Simulation summary

According to r2SCAN, Hf4Ag3Au5 [I4mm] has a density of 15.00 g/cm3, a mean nearest-neighbor separation of 2.847 angstrom, a length of lattice vector a of 4.908 angstrom, a length of lattice vector c of 18.59 angstrom and a mean distance between the hafnium site and the 12 closest atoms of 3.082 angstrom.

According to r2SCAN+D3(BJ), Zr2Sn3S6Se4 [P3m1] has a density of 4.823 g/cm3, a mean nearest-neighbor separation of 2.606 angstrom, a length of lattice vector a of 3.720 angstrom, a length of lattice vector c of 30.07 angstrom and a mean distance between the zirconium site and the 6 closest atoms of 2.625 angstrom.

At the r2SCAN level, Ti₆Tl₂O [Fm3̄m] shows a density of 8.080 g/cm3, a mean nearest-neighbor separation of 2.352 angstrom, a length of lattice vector a of 8.365 angstrom and a mean distance between the thallium site and the 12 closest atoms of 2.959 angstrom.

At the r2SCAN level, Mg₆Zn₄CdSi [Cmmm] shows a density of 4.191 g/cm3, a mean nearest-neighbor separation of 2.796 angstrom, a length of lattice vector a of 4.502 angstrom, a cell parameter along the b axis of 13.56 angstrom, a length of lattice vector c of 7.109 angstrom and a mean distance between the magnesium site and the 14 closest atoms of 3.062 angstrom.

At the r2SCAN level, NbWCu₂Al₄ [C222] (C222 ordered phase) shows a density of 7.287 g/cm3, a mean nearest-neighbor separation of 2.582 angstrom, a length of lattice vector a of 5.196 angstrom, a cell parameter along the b axis of 15.57 angstrom and a length of lattice vector c of 8.648 angstrom.

At the r2SCAN level, Mo₅V [C2/m] shows a density of 9.613 g/cm3, a mean nearest-neighbor separation of 2.697 angstrom, a length of lattice vector a of 9.882 angstrom, a cell parameter along the b axis of 3.129 angstrom, a length of lattice vector c of 6.251 angstrom and a lattice angle β of the conventional cell of 108.5 degrees.

According to r2SCAN+rVV10, SnGe3 [Imm2] has a density of 5.491 g/cm3, a mean nearest-neighbor separation of 2.492 angstrom, a length of lattice vector a of 4.141 angstrom, a cell parameter along the b axis of 13.69 angstrom, a length of lattice vector c of 7.182 angstrom and a mean distance between the tin site and the 4 closest atoms of 2.626 angstrom.

According to r2SCAN, Pb3NiO4 [R-3c] has a density of 9.579 g/cm3, a mean nearest-neighbor separation of 2.174 angstrom, a length of lattice vector a of 7.551 angstrom, a length of lattice vector c of 15.68 angstrom and a mean distance between the lead site and the 7 closest atoms of 2.675 angstrom.

At the r2SCAN level, MgIn2SiSn2 [Ibam] shows a density of 5.641 g/cm3, a mean nearest-neighbor separation of 2.903 angstrom, a length of lattice vector a of 6.487 angstrom, a cell parameter along the b axis of 14.18 angstrom, a length of lattice vector c of 6.650 angstrom and a mean distance between the silicon site and the 12 closest atoms of 3.135 angstrom.

At the r2SCAN level, Ag3CuAl4Te8 [P-4] shows a density of 5.275 g/cm3, a mean nearest-neighbor separation of 2.657 angstrom, a length of lattice vector a of 6.273 angstrom, a length of lattice vector c of 12.13 angstrom and a mean distance between the aluminum site and the 4 closest atoms of 2.637 angstrom.

According to PBEsol, Ni₉ZnSn₂ [P4/mmm] has a density of 9.633 g/cm3, a mean nearest-neighbor separation of 2.527 angstrom, a length of lattice vector a of 3.652 angstrom, a length of lattice vector c of 10.74 angstrom and a mean distance between the tin site and the 12 closest atoms of 2.595 angstrom.

At the HSE06 level, Sr₃Zn₃SeTeS₄ [C2] shows a density of 4.460 g/cm3, a mean nearest-neighbor separation of 2.655 angstrom, a length of lattice vector a of 7.487 angstrom, a cell parameter along the b axis of 12.01 angstrom, a length of lattice vector c of 13.25 angstrom and a lattice angle β of the conventional cell of 97.00 degrees.